Computed values

| Formula | Symmetry | System | Method | Remark | Result |
|---|---|---|---|---|---|
| pristine RuAl(110) | - | ordered monolayer of the amine C8H19N (R-NH2 → RNH2*, R = octyl), grafting density 3.19 molecules/nm², 2 per simulation cell | BEEF-vdW on rev-vdW-DF2 geometries | this kind of calculation missed its lab check; r2SCAN+rVV10's magnetism here may be an artefact; such changes were mostly too negative | work function shift relative to the uncoated surface -2.26 eV |
| Ta | P42/mnm | Fe migration by the interstitial mechanism | PBEsol on r²SCAN geometries | not checked against measurements; activation energies built on it missed their lab check | migration barrier in all three dimensions 1.29 eV |
| WOCl4(a) → WCl4(a) + O(a) on Si-terminated t-WSi2(112) predosed to a coverage of 6.4 Cl atoms/nm² | - | slab cell with a surface area of 1.24 nm² | r²SCAN+rVV10//rev-vdW-DF2 | the same calculation in rev-vdW-DF2 missed its lab check on clean surfaces' barriers; the layer has a lower arrangement that the search missed; the saddle has no imaginary mode on a rigid slab; the surface itself rearranges; the layer rearranges into a higher form than its reference, and a lower one may exist; may include a further rebuilding of the surface; DFT didn't follow the whole path; the saddle is mainly another motion than the bond's breaking | apparent activation energy relative to the gas-phase reactant 0.83 eV |
| bare α-Al2O3(0001) | - | N atom (bonded to H and 2 C, and to Al of the surface) of intact adsorbed HNEtMe, coverage 0.73 per nm² | r²SCAN+rVV10 | - | bond distance R(N–H) 1.02 angstrom; distance from N to its nearest bonded C neighbour 1.48 angstrom; maximum N–C bond length 1.49 angstrom; bond length between adsorbate N and surface Al 1.97 angstrom; height along the surface normal, measured from the adsorbate-free slab's topmost heavy atom 2.3 angstrom |
| SiC (silicon carbide) | F-43m | Mg_Si substitutional defect at a 30° Shockley partial with C core, Burgers vector 1/6⟨112⟩, line along ⟨110⟩, glide plane (111), core structure: glide set, with its core atoms paired along the line, one defect per 12.3 Å of line | r2SCAN meta-GGA | - | d_NN(Mg), bulk, q = -1 2.06 angstrom; q_Löwdin(Mg), bulk, defect charge -1 1.55 e; Hirshfeld μ(Mg), bulk site, charge state -1 0.06 μB |
| single vanadium atom on the (100) face of rhodium | - | - | transition-state theory on r²SCAN+rVV10 | this method missed its lab check on barriers; the program warned about an electronic state | hopping rate per path in the easiest direction at 25 °C 0.0040 s⁻¹; hopping rate per path in the easiest direction at 100 °C 4.3 s⁻¹; hopping rate per path in the easiest direction at 250 °C 12000 s⁻¹; hopping rate per path in the easiest direction at 400 °C 990000 s⁻¹ |
| reaction Ir(cyclo[CCH2CH2CHCHCH2CH2CH])* → Ir* + cyclo[CCH2CH2CHCHCH2CH2CH]* on Ir(111) precovered with 3.9 N per nm² | - | slab cell with a surface area of 1.03 nm² | harmonic transition-state theory on optB88-vdW//rev-vdW-DF2 | the same calculation in rev-vdW-DF2 missed its lab check on clean surfaces' barriers; the layer rearranges into a higher form than its reference, and a lower one may exist; a lower path may have been missed; DFT didn't follow the whole path; the saddle is mainly another motion than the bond's breaking | log10 of the reverse reaction rate per site in s⁻¹ at unit coverages and 300 °C 1.4 |
| otherwise H-terminated Si(111) | - | band of the rock of BH3 bonded to Si (2 modes per cell) at the reacting site after the step B2H6(g) → BH3* + BH3(g) (at two neighbouring top atoms (bare Si and bare Si)), 1.2 nm² per periodic cell | rev-vdW-DF2 | the product may have lower forms | harmonic band position averaged over modes with intensities as weights 569 cm⁻¹ |
| transition state of the gas-phase protolysis Pt(MeCp)(CH3)(OH)2 + H2O → Pt(MeCp)(OH)3 + CH4 | - | singlet PES | ωB97X-D3(BJ) | - | magnitude of ν_imag 1314 cm⁻¹; net Hirshfeld charge on the first reactant moiety 0.09 e |
| a-InGaO (In:Ga = 2:1) | - | O atom (neighbours In at 2.12 Å (which has 5 O), In at 2.13 Å (5 O), Ga at 2.20 Å (5 O), In at 2.38 Å (6 O); 2.22 Å from the defect) at an O vacancy (charge +2; the missing O was bonded to 4 In; nearest metals In at 2.2 Å, In at 2.3 Å, In at 2.3 Å, In at 2.5 Å and In at 3.6 Å) | r²SCAN ΔSCF | not checked against measurements; a learned potential made the glass; without the cell's charged background, about 0.2 eV higher per unit of positive charge | XPS chemical shift ΔE_b of the O 1s level relative to its mean in the defect-free film 0.14 eV |
| wurtzite aluminum nitride | P63mc | Mg-vacancy pair (MgAl–VAl), charge 0, spin 1, about Cs symmetry, nucleus: Al with 4 N at 1.85 to 1.90 Å, 4.65 Å from the atom with the most spin, mean of 2 alike | r²SCAN on HSE06 geometries | the ground state is unsure; may be spin-contaminated; the isotropic part lacks core polarization | isotropic component of the aluminum-27 hyperfine interaction 15.2 MHz; ²⁷Al anisotropic hyperfine constant b (A∥ = a + 2b) -0.59 MHz |
| monoclinic hafnium oxide | P21/c | Hf-site Pd (PdHf), charge -1, spin 1/2, about C1 symmetry, nucleus: O with 3 Hf at 2.14 to 2.29 Å and 1 Pd at 2.19 Å, 2.19 Å from the atom with the most spin | r²SCAN on HSE06 geometries | in a test radical the isotropic part was over 25% off the all-electron value | isotropic ¹⁷O hyperfine constant A_iso -12.0 MHz; anisotropic ¹⁷O hyperfine coupling constant b (A∥ = a + 2b) -2.19 MHz |